{"compound": "AuCu3-type ScIn3", "space_group": "Pm-3m, No. 221", "system": "r²SCAN geometry", "method": "PBEsol", "mean Fermi velocity vF [×10⁵ m/s]": 8.33}
{"compound": "the gas-phase dissociative electron attachment e⁻ + AlBr3(C2H4) → AlBr2(C2H4)⁻ + Br", "method": "CCSD(T)//ωB97X-D3(BJ)", "remark": "not checked against measurements", "thermodynamic threshold (T = 0 K) [eV]": 1.42}
{"compound": "amorphous In-Ga-Zn oxide (In:Ga:Zn = 3:1:2)", "system": "In atom (with a share of the trapped electrons; neighbours O at 2.24, 2.24, 2.26, 2.26 and 2.30 Å; nearest metal In at 3.07 Å; 1.87 Å from the defect) at an O vacancy (charge 0; the missing O was bonded to 3 In; nearest metals In at 1.3 Å, In at 1.9 Å, In at 2.6 Å, In at 3.6 Å and Zn at 3.8 Å)", "method": "r2SCAN", "remark": "such values missed their lab check, which had only other elements; a learned potential made the glass", "C_Q(¹¹⁵In) [MHz]": -116, "quadrupole asymmetry parameter η": 0.25}
{"compound": "the gas-phase dissociative electron attachment e⁻ + SiFCl2I → SiFClI⁻ + Cl", "method": "r2SCAN-D4//ωB97X-D3(BJ)", "remark": "not checked against measurements", "thermodynamic threshold (T = 0 K) [eV]": 1.77}
{"compound": "α-quartz SiO2", "system": "O-site vacancy, μ_tot(q = +1) = 1 μB, μ_tot(q = 0) = 0 μB, q = 0 in a metastable atomic configuration", "method": "HISS", "remark": "one charge is never the lowest (negative U); such values missed their lab check", "emission FWHM at 0 K for electron capture in charge state +1 [eV]": 0.71, "free-to-bound emission linewidth at 0 K (hole capture in charge state 0) [eV]": 0.74}
{"compound": "InSb", "space_group": "F-43m", "system": "slip by 1/2[1-10] on (111), in the shuffle set, under 2% tensile biaxial strain in the plane", "method": "PBEsol on r2SCAN geometries", "remark": "not checked against measurements", "γus (normal and lateral relaxation) [mJ/m²]": 582}
{"compound": "Sc at the Σ5 (210)[001] symmetric tilt grain boundary in fcc Rh", "system": "1.24 solute atoms per nm²", "method": "r2SCAN", "remark": "this method missed its lab check", "minimum segregation energy over all sites, relative to the most stable bulk Rh site (negative if bound) [eV]": -0.55}
{"compound": "gas-phase dissociative electron attachment e⁻ + InMe2(OPh) → InMe(OPh)⁻ + CH3", "method": "r2SCAN-D4//ωB97X-D3(BJ)", "remark": "not checked against measurements", "thermodynamic threshold (T = 0 K) [eV]": 0.25}
{"compound": "Br_Nb defect 0.7 Å beneath the Si-terminated (10-12) surface of NbSi2", "system": "structural relaxation displaces bromine from the site", "method": "r2SCAN+rVV10 on rescaled rev-vdW-DF2 geometries", "remark": "the same calculation in rev-vdW-DF2 missed its lab check on pure metals; a host atom moved far off its site; reference state: a host atom moved far off its site", "solute segregation energy (zero at the corresponding site 4.1 Å deep, negative where this site is more stable) [eV]": -5.40}
{"compound": "gaseous P(vinyl)3", "system": "name: trivinylphosphine", "method": "ωB97M-V//ωB97X-D3(BJ)", "cation relaxation energy (E_relaxed − E_neutral geometry) [eV]": -0.67}
{"compound": "SiCl4 adsorbed on hydroxylated α-Al2O3(1-102), with 4.1 terminal OH and 4.1 bridging OH per nm²", "system": "coverage 0.82 per nm², reacted: split into SiCl3 (on O) and Cl (on Al), 1 Si-Cl bond opened", "method": "rev-vdW-DF2//r2SCAN+rVV10", "remark": "not checked against measurements; other products may be lower", "E_ads for reactive adsorption from the gas phase (negative if exothermic) [eV]": -1.54}
{"compound": "W(CO)6 on the bare MgO(100) surface", "system": "coverage 0.71 × 10¹⁴ cm⁻², molecular state", "method": "r2SCAN+rVV10", "remark": "not checked against measurements", "energy of adsorption, negative when adsorption is favorable [eV]": -0.62}
{"compound": "amorphous InGaZnO4 with 6.9 OH per nm²", "system": "reaction O-SiHCl2* + H2O → O-SiHCl(OH)* + HCl (co-reactant's ligand exchange; following O-H* + SiHCl3 → O-SiHCl2* + HCl; the grafted Si is bonded to one O of the surface), 1.16 nm² cell", "method": "rev-vdW-DF2//r2SCAN+rVV10", "remark": "not checked against measurements; one patch of a glass that a learned potential made", "precursor-state adsorption energy before reaction (negative = bound) [eV]": -0.74, "reaction energy with both reactants and products at infinite separation [eV]": -0.15, "reaction energy from separated reactants to separated products, best site found [eV]": -0.36, "reaction energy from separated reactants to adsorbed products, before desorption [eV]": -0.22, "product desorption energy [eV]": 0.07}
{"compound": "SiCl4(a) → SiCl3(a) + Cl(a) on Si-terminated t-MoSi2(112) predosed to a coverage of 7.3 N atoms/nm²", "system": "supercell area of 1.24 nm²", "method": "RPBE//rev-vdW-DF2", "remark": "the surface itself rearranges; the layer rearranges into a lower form than its reference; the layer has a lower arrangement that the search missed; may include a further rebuilding of the surface", "reverse barrier height, Eb,rev, from products at infinite separation on the surface [eV]": 1.74}
{"compound": "P21/c ZrO2 with 9.38% of the cations replaced by Co, charge-balanced by O vacancies at 4.69% site concentration", "system": "σ = 0, single SQS configuration, Zr29Co3O61", "method": "r2SCAN+rVV10", "mean Born effective charge on Co atoms [e]": 2.24, "mean Born effective charge on Zr atoms [e]": 5.22, "mean Born effective charge on O atoms [e]": -2.59}
{"compound": "gas-phase negative ion production via e⁻ + (CF3)2C=CH2 → CF3C(CF2)CH2 + F⁻", "system": "parent molecule: hexafluoroisobutene", "method": "r2SCAN-D4//ωB97X-D3(BJ)", "remark": "not checked against measurements", "thermodynamic threshold (T = 0 K) [eV]": 1.32}
{"compound": "bare RuAl(110) surface", "system": "Ru atom (in C14H17Ru; bonded to 8 C, and to 2 Al and Ru of the surface) of reacted Ru(EtCp)2 (split into C14H17Ru (on Al and Ru) and H (on Ru)), adsorbed at an areal density of 1.00/nm²", "method": "PBEsol ΔSCF on r2SCAN+rVV10 geometries", "remark": "not checked against measurements; other products may be lower; less sure for a transition metal in a compound", "core-level Ru 3d5/2 binding-energy shift (relative to Ru bonded to 10 C in gaseous Ru(EtCp)2, after adding the adsorbate-free surface's work function) [eV]": -0.67}
{"compound": "amorphous indium gallium oxide with an atomic In:Ga ratio of 1:1", "system": "In atom (bonded to 6 O; 3.23 Å from the defect) at an O vacancy (charge 0; the missing O was bonded to 1 In and 2 Ga; nearest metals Ga at 1.6 Å, In at 1.6 Å, Ga at 2.7 Å, Ga at 3.0 Å and In at 3.2 Å)", "method": "r2SCAN", "remark": "not checked against measurements; a learned potential made the glass; with the core hole its sign may differ", "initial-state chemical shift of the In 1s binding energy from its mean in the defect-free film [eV]": -0.10, "In 1s binding energy shift in the initial-state approximation, relative to the same atom without the defect [eV]": -0.01}
{"compound": "tetragonal (P42/nmc) Hf0.5Zr0.5O2 with Al on 6.25% of the cation sites, Ga on 6.25% of the cation sites and compensating vacancies on 3.12% of the O sites", "system": "stress-free, one quasi-random Hf14Zr14Al2Ga2O62 cell", "method": "r2SCAN", "remark": "not checked against measurements; the tetragonal cell is distorted, and is tetragonal only on average", "min(apc, bpc, cpc) [Å]": 5.044, "intermediate pseudocubic lattice parameter [Å]": 5.091, "max(apc, bpc, cpc) [Å]": 5.232}
{"compound": "amorphous gallium zinc oxide with an atomic Ga:Zn ratio of 2:1", "system": "Ga atom (neighbours O at 1.79, 1.85, 1.88 and 1.90 Å; nearest metal Zn at 3.05 Å; 7.38 Å from the defect) at an O vacancy holding one H (charge 0; as H on metal; the missing O was bonded to 2 Ga and 2 Zn; nearest metals Zn at 1.7 Å, Ga at 2.1 Å, Zn at 2.4 Å, Ga at 2.5 Å and Ga at 3.5 Å)", "method": "HSE06 on r2SCAN geometries", "remark": "not checked against measurements; a learned potential made the glass; this method's Ga and In couplings were 30 to 70% too small in two measured radicals; the isotropic part lacks core polarization; this form is never the stable one in HSE06", "⁶⁹Ga isotropic hyperfine coupling constant [MHz]": 91.0, "⁶⁹Ga principal HFCC (smallest in magnitude) [MHz]": 87.0, "principal ⁶⁹Ga HFCC (middle in magnitude) [MHz]": 88.0, "gallium-69 principal hyperfine parameter A of largest magnitude [MHz]": 98.0}
{"compound": "gas-phase formation of Zr(SiH3)Cl3 and SiH3Cl from ZrCl4 and Si2H6 by silylation", "method": "ωB97X-D3(BJ)", "reaction entropy ΔSr (298 K, 1 bar) [J/(mol K)]": 19.4, "ΔZPE_rxn [kJ mol⁻¹]": -0.1}
{"compound": "surface step CH3CH2C(O)CHCHCCHCH* + O* → CH3CH2C(O)CCHCCHCH* + OH* on the (110) face of molybdenum", "method": "optB88-vdW//rev-vdW-DF2", "remark": "not checked against measurements", "ΔE of reaction with adsorbates at infinite separation [eV]": 0.68}
{"compound": "a shorted capacitor of polar (Pca21) Hf0.5Zr0.5O2 (001) between W(110) electrodes", "system": "8 cation planes thick, ordered alloy, bcc W strained to fit the film, abrupt single-domain model, polarization counted from cubic fluorite, with Al in place of all the outermost cations and 1/2 O removed for each outermost cation at its top interface, polarized away from the top interface", "method": "TASK on r2SCAN+rVV10 geometries", "remark": "the same calculation in HSE06 missed its lab check", "electron barrier Φe at the interface with negative bound polarization charge [eV]": 2.83, "electron Schottky barrier height with polarization pointing toward the interface [eV]": 2.36, "φBp at the interface where P points from the electrode into the film [eV]": 2.54, "hole Schottky barrier height with polarization pointing toward the interface [eV]": 3.01}
{"compound": "bcc W(110)/H (7 atoms/nm²)/bcc W(110) interface", "system": "lower layer first, close-packed rows parallel", "method": "r2SCAN", "remark": "this method missed its lab check; an idealized interface", "work of separation for the easiest cleavage plane [J/m²]": 5.79}